Calculated properties

crystal, symmetry, case, functional, remark, result
bare Ru(0001), -, "RuO4 adsorbed on a full inhibitor layer of trimethoxy(propyl)silane (bound by Si(nPr)(OMe)3 → SiC6H15O3* + ½ H2; 1.9 per nm²), 1.57 nm² cell", transition-state theory on r2SCAN+rVV10, not checked against measurements; with estimated vibrations, "Arrhenius desorption activation energy of the intact molecule at 250 °C 3.99 eV; log10 of the pre-exponential for desorption of the adsorbed molecule without reaction, in s⁻¹, at 250 °C 17.7; log10 of the rate coefficient for molecular desorption in s⁻¹ at 150 °C -29.8; log10 of the rate coefficient for molecular desorption in s⁻¹ at 250 °C -20.7; log10 of the rate coefficient for molecular desorption in s⁻¹ at 350 °C -14.6"
isolated neutral Ne–V atom pair, -, "CM-frame energies, classical scattering off the repulsive wall of the lowest electronic state found", scalar-relativistic Hartree-Fock, not checked against measurements, cross section for momentum transfer at an energy of 100 eV 2.63 Å²; cross section for momentum transfer at an energy of 300 eV 1.38 Å²; cross section for momentum transfer at an energy of 1000 eV 0.657 Å²; cross section for momentum transfer at an energy of 3000 eV 0.284 Å²
pristine CoSi2(111) terminated by a complete Si–Co–Si triple layer, -, "Cl atom (bonded to Si and Co of the surface) of reacted TaCl5 (split into Cl3Ta (on Co and Si), Cl (on Si) and Cl (on Co and Si)), coverage 0.91 × 10¹⁴ cm⁻²", PBEsol ΔSCF on r2SCAN+rVV10 geometries, not checked against measurements; other products may be lower, "core-level shift (CLS) of Cl 2p3/2, after addition of the surface's pre-adsorption work function, with respect to the mean over the distinct Cl atoms bound to Ta in the free TaCl5 molecule -1.96 eV"
isolated neutral Li–Ga atom pair, -, "ΔE = E_pair − ΣE_atom, lowest electronic state identified", scalar-relativistic CCSD(T), not checked against measurements, interaction energy ΔE_int at 2.2 Å -0.434 eV
cyclo[CCH2CH2CHCCH2CH2CH]* + O* → cyclo[CCH2CH2CHCCHCH2CH]* + OH* on Ir(111), -, -, harmonic transition-state theory on rev-vdW-DF2, this method missed its lab check on barriers, "common logarithm of the rate constant of the forward reaction in s⁻¹ per site, at 200 °C and unit coverages 1.8; common logarithm of the rate constant of the forward reaction in s⁻¹ per site, at 300 °C and unit coverages 3.8; common logarithm of the rate constant of the forward reaction in s⁻¹ per site, at 400 °C and unit coverages 5.2; log10 of the reverse rate coefficient in s⁻¹ per surface site at 300 °C, for unit coverages of the reacting species 2.5"
COH/TaSi2(10-12) (Si-terminated), -, -, rev-vdW-DF2, this method missed its lab check, "formation energy (gas-phase references: CH4, H2O, H2) 1.73 eV"
6-layer stack of InSe in AbbA BccB AbbA BccB AbbA BccB stacking, -, "stacking order: bottom → top, anions: uppercase", r2SCAN+rVV10, not checked against measurements, interlayer adhesion energy per interface 14.90 meV/Å^2; electrostatic potential difference (vacuum above minus vacuum below) -0.9 mV; vertical 2D polarization (up is positive) -0.008 pC/m
NH3/Si(100)-(2×1)-Br (one Br bonded to each dimer atom), -, "non-dissociative adsorption, θ = 0.85 nm⁻²", r2SCAN+rVV10, not checked against measurements, "adsorption energy, defined as E(adsorbate/surface) − E(surface) − E(free adsorbate) -0.20 eV"
cubic Y2O3, Ia-3, "Si on Y's site next to a vacancy of Y, in the lowest form on its migration path", r²SCAN, a rival form or path lies close; not checked against measurements, "minimum eigenvalue of the elastic dipole tensor P(q = -2), electron chemical potential at the VBM (positive for a defect that expands the host) -12.7 eV; intermediate principal value of the elastic dipole tensor (positive = expansive) for charge state -2, Fermi level at the VBM 1.7 eV; largest principal value of the elastic dipole tensor in charge state -2 with the Fermi level at the VBM (positive for lattice expansion) 15.3 eV"
amorphous SiOCN with 11 at.% H (Si40O40N18C10H14 model), -, "reaction Si-N + HCl → Si-Cl + H-N of one molecule with one Si-N bond, at one 1.81 Å bond picked as typical, with the attacked Si bonded to 2 O and 2 N, and the leaving N to 3 Si at angles of 106° and 127° to the bond, at the transition state", r2SCAN+rVV10, the glass is a bond-switching model, attacked-Si Bader charge 3.03 e; Bader charge on the leaving N atom -2.06 e; net atomic charge of the molecule's Cl from Bader analysis -0.66 e; Bader charge of the transferred hydrogen 0.49 e
aqueous [LaF3(OH)(H2O)3]⁻, -, "distorted capped trigonal prismatic, singlet", B3LYP-D4/C-PCM with no outer waters, -, highest harmonic vibrational frequency 3832 1/cm
gas-phase YCl2(NCO) fragmenting into YCl(NCO) and atomic chlorine, -, -, PBE0-D3(BJ)//ωB97X-D3(BJ), not checked against measurements, "bond strength (BDE, 0 K) 5.23 eV"